First-principles data

Q: What does r2SCAN give for BaNb2O4 (Pbcm)?
A: The average volume per atom is 14 Å³ per atom.

Q: What does r2SCAN+rVV10 give for rhombohedral rhodium(III) oxide hydroxide (RhO(OH)) (R3m)?
A: The average volume per atom is 9 Å³ per atom.

Q: What does derived from G0W0@r2SCAN give for CsGeI3 (R3m)?
A: The computed absolute offset of the G₀W₀ energy gap Eg from 1.7 eV is 0.27 eV.

Q: What does r2SCAN give for orthorhombic intermetallic MgInSn4 (Pmmm)?
A: The crystallographic density Dx is 6.49 g/cc, the E_hull (compound itself excluded from the hull) is 164 meV per atom, the cohesive energy per atom is 2.76 eV atom⁻¹ and the Fermi-level density of states is 0.47 per eV per atom.

Task: estimate the r2SCAN+rVV10 result for orthorhombic dipotassium triselenide (K2Se3) (Cmc21).
Answer: crystallographic density Dx 3.51 g/cc, E_hull (compound itself excluded from the hull) -40 meV per atom and cohesive energy per atom 2.95 eV atom⁻¹
Experiment gives it a density of 3.31 g/cm³ (directly measured, not X-ray density).

Task: estimate the HSE06 result for InSb2S4I (C2/m).
Answer: computed electronic band gap 2.1 eV

Task: estimate the r2SCAN+rVV10 with independent particles and HSE06's gap result for rhombohedral LiSbTe2 (R-3m) (gap: HSE06, wavelength: 589, thickness: 500).
Answer: high-frequency dielectric constant ε∞ in the independent-particle approximation 18.51

Q: What does r2SCAN+rVV10 give for trigonal Pb2InS2Cl (P3m1)?
A: The formation energy from the elements is -0.7 eV atom⁻¹.

Q: What does phonons alone in PBEsol, at 300 K give for EuGe2-type strontium digermanide?
A: The electron mean free path at 300 K is 17.3 nm.

Q: What does r2SCAN give for trigonal intermetallic Li3YBi2 (P-3m1)?
A: The maximum zone-center phonon frequency without the nonanalytic correction is 370 cm^-1.

Q: What does r2SCAN give for cubic intermetallic CaPd3 (Pm-3m)?
A: The r2SCAN electron-phonon resistivity at 300 K in the lowest-resistivity direction is 11.68 μΩ·cm, the resistivity anisotropy ρ_max/ρ_min (r2SCAN) is 1, the electrical resistivity due to phonon scattering at 77 K, calculated with Ziman's formula and the r2SCAN functional is 2.29 μΩ·cm, the temperature coefficient of the phonon-limited resistivity at 300 K in r2SCAN is 0.35 % per K, the r2SCAN Drude scattering time τ at 300 K is 20.1 fs and the r2SCAN plasma frequency is 4.56 eV.

Q: What does r2SCAN give for TeOF2 (P21)?
A: The formation energy from the elements is -1.8 eV atom⁻¹.